Computed values

GeIr2O7 [P21/c, monoclinic] was studied in r2SCAN+rVV10, where its formation energy equals -1.12 eV/atom.
Sc8As2S15 [P-1, triclinic] (without spin polarization) was studied in r2SCAN+rVV10, where its formation energy equals -1.77 eV/atom.
Within optB86b-vdW, Mg2Si2Te3 [R-3m, rhombohedral] is found to have a formation energy of -0.42 eV/atom.
Within r2SCAN meta-GGA, ZnGa2O2 [P21/c, monoclinic] is found to have a formation energy of -1.38 eV/atom.
NiScRhO5 [Cc, monoclinic] was studied in r2SCAN+U, where its formation energy equals -1.84 eV/atom.
Within r2SCAN meta-GGA, TiNi2Si2Bi [Pmmm] is found to have a formation energy of -0.40 eV/atom.
Within DFT (PBEsol), ThCr2GeC [Cmcm, orthorhombic] is found to have a formation energy of -0.33 eV/atom.
Within r2SCAN+rVV10, NbPdS3 [C2/m, monoclinic] is found to have a formation energy of -0.89 eV/atom.
fcc Au was studied in r2SCAN meta-GGA, where its formation energy equals 0.00 eV/atom.
LiO3 [Cmcm] was studied in r2SCAN+rVV10, where its formation energy equals -0.67 eV/atom.
CaSO4 [P3121] was studied in r2SCAN meta-GGA, where its formation energy equals -2.35 eV/atom. When CaSO4 (insoluble anhydrite, Cmcm) is measured, the formation enthalpy is -1434.1 kJ/mol, or -2.4773 eV/atom (298.15 K).
Within r2SCAN meta-GGA, NdHfAl2 [Cmcm, orthorhombic] is found to have a formation energy of -0.34 eV/atom.
Within r2SCAN meta-GGA, FeNb11O12 [I4/mmm, tetragonal] is found to have a formation energy of -2.14 eV/atom.
Y4Sc5Zr2Rh9B16 [P6/mmm] was studied in r2SCAN meta-GGA, where its formation energy equals -0.87 eV/atom.
Within r2SCAN+U, Sr16V8O31 [P1, triclinic] is found to have a formation energy of -2.98 eV/atom.
Within r2SCAN+rVV10, HBO2 [Pna21, orthorhombic] is found to have a formation energy of -1.99 eV/atom. As measured, HBO2 (phase not stated) has a formation enthalpy of -2.058 eV/atom (298.15 K).